Simulation summary

KLiO [Cmce], temperature: 300, carriers: electrons, doping: 19 by AMSET in r²SCAN => μn at 300 K from AMSET 21 cm²/Vs, AMSET thermopower at n = 10¹⁹ cm⁻³ and T = 300 K -180 uV/K, AMSET power factor at 300 K and optimal electron doping 2.5 μW/(cm K²)
BaCaNb4O8 [Pma2] by DFT-r2SCAN => total magnetic moment per atom 0.00 μB per atom
Tl2HgS2 [P2_1/c] by DFT-HSE06 => calculated E_gap 1.53 eV
LiAlO2 [P4/nmm] by r²SCAN+rVV10 (remark: without LO-TO splitting) => highest optical phonon frequency at Γ 942 cm⁻¹
GaHfTa2N2 [P6_3/mmc] by DFT-r2SCAN => solar-weighted absorptance of a planar surface 42 %, plasmonic figure of merit −ε′/ε″ at 633 nm 0.00, 633 nm reflectivity 57 %, visible light transmittance of a film 10 nm thick 16 %
MgAl2Te2S2 [R-3m] by DFT-r2SCAN => calculated smallest direct gap 3.24 eV
Li2BeH4 [Pna2_1], NSP calculation by DFT-r2SCAN => volumetric mass density 0.70 g/cm³, cohesive energy 2.65 eV atom⁻¹
InTe [P63/mmc] by r²SCAN+rVV10 => volumetric mass density 6.72 g/cm³, cohesive energy 2.95 eV atom⁻¹, electronic DOS g(EF) 0.309 per eV per atom; vs measured: InTe (tetragonal, I4/mcm): density = 6.29 g/cm³
CsNaAc2O4 [R3m] by DFT-r2SCAN => calculated smallest direct gap 3.42 eV
Lu7Y2Pd6Cu [P4mm] by DFT-r2SCAN => min. optical phonon freq. 20 cm⁻¹, ω_max(Γ) without LO-TO splitting 141 cm⁻¹, vibrational frequency of yttrium moving in phase with its own copies 86 cm⁻¹
Zr4TcOs3 [Im-3m] by DFT-r2SCAN => formation energy from the elements -0.61 eV atom⁻¹
Y3Pt2Ge2Sb [Cmcm] by DFT-r2SCAN => total magnetic moment per atom 0.00 μB per atom
Zr2Ag [I4/mmm] by DFT-r2SCAN => electrical resistivity due to phonon scattering at 300 K in the direction of highest conductivity, calculated with r²SCAN 22.68 μΩ·cm
RbBr3 [Pnma] by DD-r²SCANH with spin-orbit coupling => calculated E_gap 4.40 eV
Lu(BF4)F2 [P2_1/m] by r²SCAN, of the electrons alone, at long wavelengths => optical refractive index 1.399, birefringence δ 0.054
CrO(OH) [Pmn2_1] by r²SCAN+U => volumetric mass density 4.51 g/cm³, decomposition energy ΔEd (compound minus competing phases) -12 meV per atom; vs measured: CrO(OH) (bracewellite, Pnma): density = 4.286 g/cm³ (calculated from X-ray cell)
L21 LuCu2In by anisotropic Eliashberg theory in r²SCAN => superconducting transition temperature from anisotropic Eliashberg theory with the r2SCAN functional 0.0 K
hexagonal MnTe by a calculation of effective masses (r²SCAN on HSE06's structure, without spin-orbit coupling) => smallest principal value of the conduction-band effective mass tensor 0.60 m₀, m*e along the heaviest axis 1.66 m₀, electron density-of-states effective mass 3.95 m₀, energy of the next band above the CBM at the same k-point, relative to the CBM 1.13 eV, smallest splitting between the lowest and next conduction bands near the conduction band minimum 0.73 eV, ⟨mh*⟩ 0.30 m₀; vs measured: hole mass = 0.35 m_e (hexagonal, single crystal, 2.5e+17 carriers per cm³, 100 K, p-type, from thermopower and resistivity)
RbAu [Fm-3m] by r²SCAN+rVV10 => total magnetic moment per atom 0.00 μB per atom
Na2Si2O5 [Ccc2] by r²SCAN+rVV10 => formation energy from the elements -2.74 eV atom⁻¹; vs measured: Na2Si2O5 (SOL-A): formation enthalpy = -590.36 kcal/mol (298 K)
Tl2BaSrF6 [P4mm] by DFT-HSE06 => calculated E_gap 5.04 eV
Li4H3(OH) [R3m] by r²SCAN+rVV10 => formation energy from the elements -0.82 eV atom⁻¹
alpha-ThC2 by vdW-DF3-opt2 => formation energy from the elements -0.33 eV atom⁻¹; vs measured: formation enthalpy = -117.2 kJ/mol, or -0.4049 eV/atom (monoclinic, 298 K)
K2Li(SCN)3 [Pna2_1] by DFT-r2SCAN => static dielectric constant 5.3